{"formula": "Ba2LaCu3O6", "sg": "P4/mmm", "xc": "r2SCAN", "modulus of rigidity (G) [GPa]": 44.7, "elastic modulus (E) [GPa]": 117, "Poisson ratio (ν)": 0.31, "volumetric mass density [g/cm3]": 6.37, "bulk modulus B [GPa]": 96.7, "universal anisotropic index": 1.1}
{"formula": "GdYZn2As2O2", "sg": "P4mm", "case": "gadolinium-155 Mössbauer spectra", "xc": "r2SCAN", "gadolinium isomer shift δIS (rel. to source in SmPd3 matrix) [mm/s]": 0.52, "quadrupolar coupling constant at the Gd nucleus [mm/s]": 6.55, "electric field gradient (EFG) Vzz at gadolinium nuclei [×10²¹ V/m²]": 14.9, "EFG asymmetry (Gd)": 0.00}
{"formula": "(C10H10N2)(C4O4)", "sg": "P-1", "xc": "r2SCAN+rVV10", "first-neighbor distance r(C–H) [Å]": 1.08, "first-neighbor distance r(H–N) [Å]": 1.09, "nearest-neighbour C–C distance [Å]": 1.21, "first-neighbor distance r(C–O) [Å]": 1.25}
{"formula": "CuCoTe4", "sg": "C2/m", "xc": "r2SCAN", "average atomic basin volume of copper from Bader analysis [Å^3]": 14.2, "average atomic basin volume of cobalt from Bader analysis [Å^3]": 12.3, "average atomic basin volume of tellurium from Bader analysis [Å^3]": 28.8}
{"formula": "spinel Co2FeS4", "xc": "r2SCAN", "electric field gradient (EFG) Vzz at cobalt nuclei [×10²¹ V/m²]": -2.15, "EFG asymmetry (Co)": 0.10, "absolute value of the nuclear quadrupole coupling constant of cobalt [MHz]": 21.8, "Co NQR frequency ν_NQR (highest line) [MHz]": 4.66, "electric field gradient (EFG) Vzz at iron nuclei [×10²¹ V/m²]": 13.3, "EFG asymmetry (Fe)": 0.00}
{"formula": "Na2Cu2S3", "sg": "C2/m", "xc": "r2SCAN", "spectral width of the hyperbolic regime [eV]": 0.22, "average imaginary part of the interband relative permittivity (800–2500 nm)": 4.0}
{"formula": "ZrRh5Zn2", "sg": "I4/mmm", "xc": "r2SCAN", "g(EF) [per eV per atom]": 0.48}
{"formula": "SrNi2Sb2", "sg": "I4/mmm", "xc": "r2SCAN", "electric field gradient (EFG) Vzz at strontium nuclei [×10²¹ V/m²]": -1.32, "EFG asymmetry (Sr)": 0.00, "absolute value of the nuclear quadrupole coupling constant of strontium [MHz]": 9.73, "Sr NQR frequency ν_NQR (highest line) [MHz]": 1.62, "electric field gradient (EFG) Vzz at nickel nuclei [×10²¹ V/m²]": 0.67, "EFG asymmetry (Ni)": 0.00}
{"formula": "BaSc2Pt9", "sg": "R-3m", "xc": "r2SCAN", "DOS at EF with SOC [per eV per atom]": 0.75}
{"formula": "RbTl3U2Se6", "sg": "C2/m", "xc": "r2SCAN+rVV10", "largest on-site spin moment (sphere-integrated) [Bohr magnetons]": 1.97}
{"formula": "C24H20N6O2", "sg": "P-1", "xc": "r2SCAN+rVV10", "C45 [GPa]": -4.5, "C46 [GPa]": 3.9, "C56 [GPa]": -2.8}
{"formula": "La8RhAu5", "sg": "I-4", "xc": "r2SCAN", "volume per atom [A^3/atom]": 28.9}